First-principles data

r2SCAN+rVV10 predicts that the band of the Al-O stretch of OH bonded to Al (mixed with the motion of the slab's own bonds; one mode per cell) at the reacting site before the step O-H* + SiMe3(NMe2) → O-SiMe3* + HNMe2 on amorphous Al2O3 surface carrying 7.2 × 10¹⁴ OH/cm² (1.1 nm² cell) (remark: such values missed their lab check in r2SCAN+rVV10; one small patch, and a learned potential made the glass) has a harm. freq. of 824 1/cm and a harmonic vibrational frequency upon H-to-D isotopic substitution of 808 1/cm.
r2SCAN + T-matrix and Boltzmann transport predicts that P substituting for In in zinc-blende InAs (charge +2, no free-carrier scattering) (remark: this method missed its lab check on dopants that give free carriers; the defect's scattering is probably a little low; the host's gap nearly or wholly closes in this functional) has a defect concentration for a 10% reduction in lattice thermal conductivity at 300 K of 1.5e+19 per cm³ and a defect concentration for a 50% reduction in lattice thermal conductivity at 300 K of 2.9e+20 per cm³.
ωB97M-V without VV10//ωB97X-D3(BJ) gives gaseous BH(OtBu) (name: (tert-butoxo)hydridoboron) (remark: not checked against measurements) an electronic contribution to the mean static polarizability of 10.9 Å3.
rev-vdW-DF2//r2SCAN+rVV10 predicts that the reaction SiCl2(g) + Cl* → SiCl3* (insertion in a surface bond) at a surface Ge atom next to Ge on Cl-covered Si(001)-2×1 (2.36 nm² cell) (remark: not checked against measurements) has a binding energy before reaction (negative if bound) of -0.29 eV and an overall reaction energy, from the separated reactants to the product of -1.66 eV.
HSE06 ΔSCF on r2SCAN geometries predicts that a Ga atom (neighbours O at 1.81, 1.83, 1.84 and 1.90 Å; nearest metal Zn at 2.74 Å) in amorphous InGaZnO4 of low density (5.24 g/cm³) (defect-free, quenched sample 4) (remark: not checked against measurements; a learned potential made the glass) has a XPS chemical shift ΔEb of the Ga 2p level relative to its mean in the defect-free film of -0.35 eV.
transition-state theory on HSE06-D3(BJ)//r2SCAN+rVV10 predicts that the reaction [C11H19O2]* + Ru(tmm)(CO)3 → [C11H19O2]Ru(tmm)(CO)2* + CO (Ru(tmm)(CO)3 = tricarbonyl(trimethylenemethane)ruthenium) at a full inhibitor layer of 2,2,6,6-tetramethyl-3,5-heptanedione (enol) (bound by Hthd + NH2* → C11H19O2* + NH3; 1.7 per nm²), less one molecule per cell, on non-crystalline Si3N4 with 4.3 surface NH2 and 4.3 surface NH per square nanometer (1.16 nm² cell, gas at 10 Pa) (remark: not checked against measurements; an unconfirmed saddle; its edge-sharing tetrahedra may be unusually reactive; one patch of a glass that a learned potential made; the reference layer relaxed to a lower form; the slab has a lower form; with estimated vibrations) has a log10(r_net / s⁻¹) per site at 150 °C, competing reactions neglected of -19.1, a log10(r_net / s⁻¹) per site at 250 °C, competing reactions neglected of -15.5 and a log10(r_net / s⁻¹) per site at 350 °C, competing reactions neglected of -13.0.
PBEsol ΔSCF on HSE06 geometries gives an O atom (bonded to 1 H at 0.98 Å and 1 Si at 1.66 Å with an angle of 114°; bonded to the added H; 0.5 Å into the amorphous InGaZnO4 from the interface) at an O vacancy with added H (charge +3; 0.4 Å into the amorphous InGaZnO4 from the interface) in a stack of a-SiO2/a-InGaZnO4 stack (model 2) (remark: atoms' shifts narrowly missed their lab check; one small model of the interface; includes a wider rearrangement of the stack; atoms move off their sites; the passivant doesn't stay bonded at the defect) a defect-induced shift in the O 1s binding energy of the same atom of 2.58 eV, an O 1s chemical shift due to initial-state effects, relative to the same atom in the defect-free system of 1.93 eV and a screening part of the defect-induced O 1s core-level shift (same atom, with vs. without the defect) of 0.65 eV.
HSE06 predicts that P substituting for Al in w-AlN (charge -1, spin 1/2, about Cs symmetry, nucleus: N with 3 Al at 1.82 to 1.83 Å, 2.52 Å from the atom with the most spin) (remark: this charge is never the stable one) has a p-orbital spin population in the atom's PAW sphere of 0.107 electrons.
HSE06-D3(BJ)//r2SCAN+rVV10 gives the reaction [C5H7O2]* + Hf(NMe2)4 → NMe2* + [C5H7O2]Hf(NMe2)3* (Hf(NMe2)4 = tetrakis(dimethylamido)hafnium) at a full inhibitor layer of acetylacetone (enol) (bound by Hacac + OH* → C5H7O2* + H2O; 3.1 per nm²), less one molecule per cell, on non-crystalline Ta2O5 with 4.7 surface OH groups per square nanometer (1.27 nm² cell) (remark: not checked against measurements; from a constrained structure, not a true saddle; one patch of a glass that a learned potential made; the slab has a lower form) a transition-state energy relative to the separated reactants of -0.94 eV.
r²SCAN predicts that the complex formed by Sn substituting for Hf and an O monovacancy in baddeleyite-type HfO2 (on the O site with 3 Hf neighbours at a mean 2.08 Å, net spin 1 μB at charge -1 and 0 μB at charge -2) (remark: such barriers missed their lab check, and real ones can be far lower) has a ΔEb for electron capture, q = -1 (classical, from potential energy curves along the configuration coordinate) of 0.07 eV and an electron capture barrier from Marcus theory (initial charge state -1) of 0.07 eV.
CCSD(T)//ωB97X-D3(BJ) gives Ni(CO)3 + CH4 → NiH(CH3)(CO)3 (gas phase, oxidative addition) (remark: the same calculation in ωB97M-V missed its lab check on transition metals' reaction enthalpies; a large T1 diagnostic; a species has a lower, rearranged form; the path may end in a higher isomer of the product) a ΔH_rxn at 298 K of 113.4 kJ/mol.
DD-PBE0 on r2SCAN geometries gives an extra Li atom in PSG with P:Si = 1:8 (charge +1, Fermi level at mid-gap, mean over cells' lowest sites) (remark: not checked against measurements; the glass is a bond-switching model) an E_sol vs. isolated Li atom of -4.17 eV.